| crystal | space group | case | experiment | theory | remark | computed band gap [eV] |
|---|---|---|---|---|---|---|
| (11-20) Pd4HfSc3 surface | R-3m | thickness t = 11.6 Å | - | mTASK | - | 0.00 |
| InPtF6 | C2/m | - | - | MVS | - | 0.00 |
| FeSi2 | P4/mmm | (101) surface, 7.1 Å film | bulk FeSi2 (β, Cmce): band gap 0.86 eV (77 K, indirect, optical measurements) | DFT-HSE06 | - | 0.00 |
| (010) Hg2Cd3Se2Te3 surface | Cm | thickness t = 4.5 Å | - | DFT-HSE06 | - | 2.32 |
| TiHfSe3Te | Pm | - | - | HISS | doubtful | 0.31 |
| ZnHf2N | Cmcm | - | - | DFT-HSE06 | - | 0.00 |
| (010) IrCs3F6 surface | C2/m | thickness t = 12.8 Å | - | HSEsol+SOC | - | 3.09 |
| NbPd3Zn2 | P4/mmm | (110) surface, 6.0 Å film | - | DFT-HSE06 | - | 0.00 |
| Pb4Ru4YLa3Si4 | Cm | - | - | DFT-HSE06 | - | 0.00 |
| (10-10) ZrBaO3 surface | R-3c | thickness t = 5.1 Å | bulk ZrBaO3 (cubic perovskite, Pm-3m): band gap 5.3 eV | DFT-HSE06 | - | 4.08 |
| Ti2ScN2 | Immm | - | - | DFT-HSE06 | - | 0.00 |
| RuCoW8Ta10 | I4/mmm | - | - | HSE12s | - | 0.00 |
| MgGeP2 | Fdd2 | - | MgGeP2 (sphalerite, F-43m): band gap 2.0 eV | mBJ | - | 2.27 |
| (11-20) PdRh2Ru surface | R-3m | thickness t = 8.0 Å | - | r²SCAN+SOC | - | 0.00 |
| TaS2 | C2/m | - | - | HSE06+D3(BJ) | - | 0.00 |
| ZrNiGe | Pnma | (001) surface, 14.6 Å film | - | MS-PBEl | - | 0.00 |
| (110) CuNaC2 surface | P4/mmm | thickness t = 13.1 Å | - | r²SCAN+rVV10 | - | 1.36 |
| HfSbSe4 | C2/m | - | - | optB88-vdW | - | 0.00 |
| BeCsCl3 | C2/m | - | - | DFT-HSE06 | - | 7.00 |
| TaYSrBaO6 | I-4 | - | - | DFT-HSE06 | - | 5.29 |
| Bi2SnCdCu2 | P-4m2 | - | - | DFT (LDA) | - | 0.00 |
| (110) In2SeS surface | Pmn21 | thickness t = 11.4 Å | - | HSE12 | - | 1.55 |
| SnNa2ICl3 | Amm2 | - | - | DFT-HSE06 | - | 3.47 |
| SrBa | - | (10-10) slab, thickness ~11 Å, Ca replacing the outermost Ba atoms | - | HSEsol | - | 0.00 |